Simulation summary

r²SCAN gives a Si vacancy near the interface of HfO2 on Si(001) (1.7 Å into the Si from interface 1, the upper (001) face of Si against HfO2, at a site bonded to 4 Si) (remark: one site in one model; the defect moves or rebonds away from this site; includes a wider rearrangement of the stack; not converged with the cell's size; the same calculation in HSE06 missed its lab check) an effective electron correlation energy, U_eff, of the defect in charge state +1 of -0.29 eV and an effective electron correlation energy, U_eff, of the defect in charge state 0 of 1.62 eV.